Simulation summary

[LAK] α-NaAlO2 (R-3m), neutral Al vacancy, under +1.2% of biaxial strain in the (0001) plane (on the ordered crystal's own axes), 28-atom cell: net spin moment of the cell = 3 μB, largest spin moment on one atom = 0.384 μB
[LAK] BP (P63/mmc), neutral P vacancy, 48-atom cell (remark: doubtful: the moment doesn't fit the electron count, so bands are partly filled on this k-mesh): net spin moment of the cell = 0.852 μB, largest spin moment on one atom = 0.081 μB